First-principles data

Formula & Symmetry & Theory & Result \\
\hline
LaBi3Cr4O12 & No. 6 & r2SCAN+U & absolute local spin moment on Cr including SOC 2.39 μB \\
Ti2VSb & No. 131 & r²SCAN & absolute local spin moment on V including SOC 1.79 μB \\
Hf3NiRu2 & No. 123 & r²SCAN & absolute local spin moment on Ni including SOC 0.62 μB \\
Pb2Ni(PO4)2 & P21/c & r2SCAN+U & absolute local spin moment on Ni including SOC 1.72 μB \\
UAsSe & No. 129 & r²SCAN & absolute local spin moment on U including SOC 2.26 μB; total ms (with SOC) 2.48 μB per formula unit \\
PuTaO6 & No. 12 & r²SCAN & absolute local spin moment on Pu including SOC 1.06 μB \\
TlReCl6 & No. 148 & r2SCAN+rVV10 & absolute local spin moment on Re including SOC 1.20 μB; total ms (with SOC) 1.94 μB per formula unit \\
TaNi2Pt8 & C2/m & r²SCAN & absolute local spin moment on Ni including SOC 0.90 μB; absolute local spin moment on Pt including SOC 0.12 μB; total ms (with SOC) 2.50 μB per formula unit \\
Fe4Te3Se & C2 & r2SCAN+rVV10 & absolute local spin moment on Fe including SOC 3.03 μB \\
IrWO6 & P21/c & r²SCAN & absolute local spin moment on Ir including SOC 0.55 μB \\
CrAu8Al2 & No. 12 & r²SCAN & absolute local spin moment on Cr including SOC 3.78 μB; total ms (with SOC) 4.20 μB per formula unit \\
NiAu5 & No. 38 & r²SCAN & absolute local spin moment on Ni including SOC 0.72 μB \\
Cd2FeNpO6 & P-1 & r2SCAN+U & absolute local spin moment on Fe including SOC 3.38 μB; absolute local spin moment on Np including SOC 1.12 μB; total ms (with SOC) 4.94 μB per formula unit \\
Rb3YPu2S6 & C2/m & r2SCAN+rVV10 & absolute local spin moment on Pu including SOC 4.55 μB \\
Ba2Cu2AmNbO8 & P4/mmm & r2SCAN+U & absolute local spin moment on Cu including SOC 0.52 μB; absolute local spin moment on Am including SOC 5.20 μB \\
PuPb2 & No. 141 & r²SCAN & absolute local spin moment on Pu including SOC 5.06 μB \\
YMn2PaO8 & C2 & r2SCAN+U & absolute local spin moment on Mn including SOC 2.60 μB; total ms (with SOC) 6.00 μB per formula unit \\
In2GaNpBr6 & R3 & r2SCAN+rVV10 & absolute local spin moment on Np including SOC 3.62 μB; total ms (with SOC) 3.88 μB per formula unit \\
Na2CdUBr8 & No. 10 & r2SCAN+U & absolute local spin moment on U including SOC 1.84 μB; total ms (with SOC) 1.90 μB per formula unit \\
Ti6RhPt5 & No. 12 & r²SCAN & absolute local spin moment on Ti including SOC 0.56 μB \\
KInPuCl5 & No. 2 & r2SCAN+rVV10 & absolute local spin moment on Pu including SOC 4.53 μB; total ms (with SOC) 4.86 μB per formula unit \\
Fr2RbAgF6 & No. 225 & r²SCAN & absolute local spin moment on Ag including SOC 0.95 μB; absolute local spin moment on F including SOC 0.16 μB \\
Cu2V3(P5TeO20)(PO4) & No. 1 & r2SCAN+U & absolute local spin moment on Cu including SOC 0.60 μB; total ms (with SOC) 3.00 μB per formula unit \\
TlCuOsCl6 & No. 5 & r2SCAN+rVV10 & absolute local spin moment on Cu including SOC 0.38 μB; absolute local spin moment on Os including SOC 0.78 μB; total ms (with SOC) 1.88 μB per formula unit \\
PbMnNpO5 & No. 2 & r2SCAN+U & absolute local spin moment on Mn including SOC 3.98 μB; absolute local spin moment on Np including SOC 1.10 μB; total ms (with SOC) 5.94 μB per formula unit \\
Sr2UNpO6 & No. 14 & r2SCAN+U & absolute local spin moment on U including SOC 1.56 μB; absolute local spin moment on Np including SOC 2.48 μB; total ms (with SOC) 4.76 μB per formula unit \\
Cs3NaOs2O8 & No. 164 & r²SCAN & absolute local spin moment on Os including SOC 0.63 μB; absolute local spin moment on O including SOC 0.18 μB \\
PbCeOS2 & No. 129 & r²SCAN & absolute local spin moment on Ce including SOC 0.40 μB \\
MgMnHfS4 & No. 74 & r²SCAN & absolute local spin moment on Mn including SOC 4.33 μB \\
U4PSe3 & No. 10 & r²SCAN & absolute local spin moment on U including SOC 2.27 μB \\
LiNbO3-type manganese metastannate & - & r2SCAN+U & absolute local spin moment on Mn including SOC 4.17 μB \\
Yb2Cu2O5 & No. 33 & r²SCAN & absolute local spin moment on Yb including SOC 0.81 μB; absolute local spin moment on Cu including SOC 0.61 μB; total ms (with SOC) 0.16 μB per formula unit \\